DFT results

Compound	Symmetry	System	Functional	Remark	M_tot per cell [μ_B]	Maximum local spin moment [μ_B]
Sr6GaN5	P63/mcm	neutral Sr vacancy, 24-atom cell	DFT-PBE	-	2	0.445
Li6VBr8	I4/mmm	Te substitutional on Br (6-fold site), 1 in 16	SCAN	-	4.998	2.431
wurtzite AlAs	P63mc	Si substituting for Al, 4.17% Si	DFT-PBE	doubtful	0.234	0.026
ordered GaAs0.6Sb0.4	Cm	neutral missing As atom (site 3 of 3), 30-atom cell	DFT-r2SCAN	doubtful: the moment doesn't fit the electron count, so bands are partly filled on this k-mesh	0.549	0.043